Calculated properties

[r2SCAN+rVV10//rev-vdW-DF2] elementary step CHC* → C2* + H* on the Si-terminated (210) surface of HfSi (cell with b < c < a) (remark: the same calculation in rev-vdW-DF2 missed its lab check): activation barrier from the adsorbed reactant = 1.11 eV
[r2SCAN+rVV10//rev-vdW-DF2] elementary step Ti(C2H5)Cl3* → Ti(C2H4)Cl3* + H* on the Al-terminated (110) surface of γ-TiAl (remark: the same calculation in rev-vdW-DF2 missed its lab check; the slab's lower magnetic state isn't used; further bonds break past the saddle): activation barrier from the adsorbed reactant = 0.91 eV
[RPBE//rev-vdW-DF2] the reaction SiH2I2* → SiH2I* + I* on Si-terminated hexagonal MoSi2(10-11) (remark: the surface itself rearranges; the reactant is unbound in this method, so this means little): activation barrier from the adsorbed reactant = 0.63 eV
[optB88-vdW//rev-vdW-DF2] scission of surface-bound HCOOH into surface-bound HCO and OH on Ir(111) (remark: the same calculation in rev-vdW-DF2 missed its lab check): activation barrier from the adsorbed reactant = 0.39 eV, energy of the transition state relative to the gas-phase reactant = -0.37 eV
[rev-vdW-DF2] splitting of surface-bound CH3CH2CH2CH3 into surface-bound CH3CH2CH2CH2 and one hydrogen adatom on the nickel/silicon-terminated (010) face of NiSi (b the shortest axis, c the longest) (remark: this method missed its lab check): activation barrier from the adsorbed reactant = 1.23 eV, energy of the transition state relative to the gas-phase reactant = 0.83 eV
[optB88-vdW//rev-vdW-DF2] BH* dissociation into B* and H* on Cl-covered Mo(110) (8.9 Cl atoms nm⁻²), 1.12 nm² surface supercell (remark: the same calculation in rev-vdW-DF2 missed its lab check on clean surfaces' barriers; the barrier may be too high, as the path starts above the reactants' lowest state; the layer rearranges into a higher form than its reference, and a lower one may exist): activation barrier from the adsorbed reactant = 1.11 eV, energy of the transition state less that on the clean surface, both relative to the gas = 1.33 eV
[optB88-vdW//rev-vdW-DF2] reaction Ru(chd)* → Ru* + chd* on Ru(10-11), chd: 1,3-cyclohexadiene (remark: the same calculation in rev-vdW-DF2 missed its lab check; DFT didn't follow the whole path): activation barrier from the adsorbed reactant = 1.31 eV
[r2SCAN+rVV10//rev-vdW-DF2] scission of surface-bound Ni(CH2CHCH2)(CH2CHCH) into surface-bound Ni(CH2CHCH2) and CH2CHCH on Ni(111) (remark: the same calculation in rev-vdW-DF2 missed its lab check; the saddle has no imaginary mode on a rigid slab; the top lies below the separated reactants or products): activation barrier from the adsorbed reactant = 0.41 eV
[rev-vdW-DF2] NH2(a) → NH(a) + H(a) on Al3Sc(111)-Al/Sc (remark: this method missed its lab check): activation barrier from the adsorbed reactant = 0.96 eV
[optB88-vdW//rev-vdW-DF2] the reaction Rh(CH2CHCHCH2)* → Rh(CH2CHCCH2)* + H* on Rh(211) (remark: the same calculation in rev-vdW-DF2 missed its lab check): activation barrier from the adsorbed reactant = 0.86 eV
[RPBE//rev-vdW-DF2] decomposition of adsorbed star-like C4 to adsorbed CCC and an adsorbed C atom over Si-terminated Mo3Si(110), star-C4: three bare carbon atoms around a fourth (remark: the surface itself rearranges): activation barrier from the adsorbed reactant = 0.32 eV
[optB88-vdW//rev-vdW-DF2] reaction Cu(dmap)2* → Cu(CH3N(CH3)CH2CH(CH2)O)(dmap)* + H* on Al-terminated θ-CuAl2(001) precovered with 1.1 dmap per nm², 1.83 nm² cell, dmap: 1-dimethylamino-2-propoxide (remark: the same calculation in rev-vdW-DF2 missed its lab check on clean surfaces' barriers; the surface itself rearranges): activation barrier from the adsorbed reactant = 1.80 eV, energy of the transition state relative to the gas-phase reactant = -2.87 eV
[RPBE//rev-vdW-DF2] scission of surface-bound CH3N(CH3)NH into surface-bound N(CH3)2 and NH on the N/Ti termination of TiN(100): activation barrier from the adsorbed reactant = 0.92 eV
[optB88-vdW//rev-vdW-DF2] SiHCl2(a) → SiHCl(a) + Cl(a) on CoSi2(110)-Co/Si (remark: the same calculation in rev-vdW-DF2 missed its lab check): activation barrier from the adsorbed reactant = 0.28 eV
[RPBE//rev-vdW-DF2] AlH2(CH2CHCH2)(a) → AlH(CH2CHCH2)(a) + H(a) on IrAl(110)-Al/Ir (remark: a bond is so stretched that an adsorbate may be little more than its pieces; the top lies below the separated reactants or products): activation barrier from the adsorbed reactant = 0.12 eV
[rev-vdW-DF2] C2H2(ads) → CHC(ads) + H(ads) on the W(110) surface (remark: this method missed its lab check): activation barrier from the adsorbed reactant = 1.15 eV, energy of the transition state relative to the gas-phase reactant = -3.38 eV
[optB88-vdW//rev-vdW-DF2] the reaction Ti(N(CH3)2)2* → Ti(CH3NCH2)(N(CH3)2)* + H* on Si-terminated C49-TiSi2(021) (axes a < c < b) (remark: the same calculation in rev-vdW-DF2 missed its lab check; the barrier may be too low, as DFT didn't follow the whole path): activation barrier from the adsorbed reactant = 0.94 eV
[r2SCAN+rVV10//rev-vdW-DF2] reaction SiN(CH3)2* → N(CH3)2* + Si* on Si-terminated MnP-type RhSi(011) (axes b < a < c) (remark: the same calculation in rev-vdW-DF2 missed its lab check): activation barrier from the adsorbed reactant = 0.14 eV
[optB88-vdW//rev-vdW-DF2] reaction W(N(CH3)2)* → W* + N(CH3)2* on Si-terminated tetragonal WSi2(112) (remark: the same calculation in rev-vdW-DF2 missed its lab check; the saddle has no imaginary mode on a rigid slab; the barrier may be too low, as DFT didn't follow the whole path): activation barrier from the adsorbed reactant = 1.23 eV
[r2SCAN+rVV10//rev-vdW-DF2] transfer of a single chlorine atom from adsorbed Al(CH3CH(CH2)CH3)Cl2 to the aluminum-terminated Al3Ti(110) surface leaving adsorbed Al(CH3CH(CH2)CH3)Cl (remark: the same calculation in rev-vdW-DF2 missed its lab check): activation barrier from the adsorbed reactant = 0.23 eV, energy of the transition state relative to the gas-phase reactant = -1.76 eV
[rev-vdW-DF2] reaction Ta((CH3)3CNH)N* → Ta((CH3)3CN)N* + H* on N-terminated ε-TaN(10-11) (remark: this method missed its lab check; the barrier may be too low, as DFT didn't follow the whole path): activation barrier from the adsorbed reactant = 0.94 eV
[r2SCAN+rVV10//rev-vdW-DF2] decomposition of adsorbed CuO(Me-amd) to adsorbed Cu(Me-amd) and adsorbed O on copper (111), Me-amd: N,N'-dimethylacetamidinate (remark: the same calculation in rev-vdW-DF2 missed its lab check): activation barrier from the adsorbed reactant = 0.84 eV
[rev-vdW-DF2] dissociation of SiCl2OC(CH3)(CHC(CH3)(O))* into SiClOC(CH3)(CHC(CH3)(O))* and Cl* on Si-terminated PtSi(011) (lattice parameters b < a < c) (remark: this method missed its lab check; the barrier may be far too high, as the path may not begin at the reactant's lowest pose): activation barrier from the adsorbed reactant = 0.40 eV
[r2SCAN+rVV10//rev-vdW-DF2] surface decomposition of SiH3Br* to SiH3* + Br* on the Si termination of NbSi2(10-12) (remark: the same calculation in rev-vdW-DF2 missed its lab check; it probably has a faster way to split): activation barrier from the adsorbed reactant = 0.09 eV, energy of the transition state relative to the gas-phase reactant = -0.94 eV